the reaction Rh(cyclo[CH2CHCHCHCHCH])(MeCp)* → Rh(MeCp)* + cyclo[CH2CHCHCHCHCH]* on Rh(211) | harmonic transition-state theory on r2SCAN+rVV10//rev-vdW-DF2 (remark: the same calculation in rev-vdW-DF2 missed its lab check on barriers; a bond is so stretched that an adsorbate may be little more than its pieces; the slab's lower magnetic state isn't used) | log10 of the rate constant of the forward reaction in s⁻¹ at 200 °C 8.4 | log10 of the rate constant of the forward reaction in s⁻¹ at 300 °C 9.2 | log10 of the rate constant of the forward reaction in s⁻¹ at 400 °C 9.8
step in which adsorbed C₂H₅ and adsorbed O react to give adsorbed CH₃CH and adsorbed OH on Ir(211) | harmonic transition-state theory on rev-vdW-DF2 (remark: this method missed its lab check on barriers) | log10 of the forward rate coefficient in s⁻¹ per surface site at 200 °C, for unit coverages of the reactants -1.9 | log10 of the forward rate coefficient in s⁻¹ per surface site at 300 °C, for unit coverages of the reactants 0.8 | log10 of the forward rate coefficient in s⁻¹ per surface site at 400 °C, for unit coverages of the reactants 2.7 | log10(k_rev/s⁻¹) at 300 °C, per site at unit coverages -1.3
scission of surface-bound SiH₂OH into surface-bound SiH₂ and OH on Ru(10-11) | harmonic transition-state theory on rev-vdW-DF2 (remark: this method missed its lab check on barriers; the barrier may be far too high, as the path may not begin at the reactant's lowest pose; no saddle, as the path falls straight to the products) | log10 of the rate constant of the forward reaction in s⁻¹ at 200 °C 1.8 | log10 of the rate constant of the forward reaction in s⁻¹ at 300 °C 3.5 | log10 of the rate constant of the forward reaction in s⁻¹ at 400 °C 4.8 | log10(k_rev/s⁻¹) at 300 °C, per site at unit coverages 7.8
Cp-to-CHCHCHCHCH conversion on Mo(110) (both species adsorbed) | harmonic transition-state theory on r2SCAN+rVV10//rev-vdW-DF2 (remark: the same calculation in rev-vdW-DF2 missed its lab check on barriers) | log10 of the rate constant of the forward reaction in s⁻¹ at 200 °C 6.6 | log10 of the rate constant of the forward reaction in s⁻¹ at 300 °C 7.7 | log10 of the rate constant of the forward reaction in s⁻¹ at 400 °C 8.4 | log10 of the reverse rate constant in s⁻¹ at 300 °C 2.0
reaction (Cp)* → CHCHCHCHCH* on Si-terminated hexagonal MoSi2(10-11) | harmonic transition-state theory on r2SCAN+rVV10//rev-vdW-DF2 (remark: the same calculation in rev-vdW-DF2 missed its lab check on barriers) | log10 of the rate constant of the forward reaction in s⁻¹ at 200 °C 1.6 | log10 of the rate constant of the forward reaction in s⁻¹ at 300 °C 3.3 | log10 of the rate constant of the forward reaction in s⁻¹ at 400 °C 4.6 | log10 of the reverse rate constant in s⁻¹ at 300 °C -1.7